Simulation summary

r²SCAN+U gives orthorhombic MoO<sub>3</sub> in Ama2, No. 40 an incompressibility of 45 GPa.